Calculated properties

DFT-r2SCAN predicts that an H atom (neighbours Zn at 1.67 Å (which has 3 O), In at 1.90 Å (3 O); nearest O at 2.52 and 2.60 Å) at an O vacancy with one H 2.4 Å away (charge -1; as H on metal; the missing O was bonded to 2 In, 1 Ga and 1 Zn; the metals nearest to the vacant site are In at 1.7 Å, Ga at 1.9 Å, Zn at 2.3 Å, In at 2.6 Å and Zn at 3.4 Å) in amorphous 1:3:6 indium-gallium-zinc oxide (remark: such values missed their lab check, which had only other elements; a learned potential made the glass; it may ionize in a larger cell; metals trap two of the electrons, and in HSE06 such forms are almost never as stable as charge +1) has a quadrupole coupling C_Q of ²H of 0.068 MHz and a field-gradient asymmetry η of 0.19.